[r²SCAN] D019 Ti3In [P63/mmc]: volume per atom = 18.0 Å^3/atom
[GGA-PBEsol] triclinic Al2 Ba1 Se6 Si1 [P1]: static k value = 13.6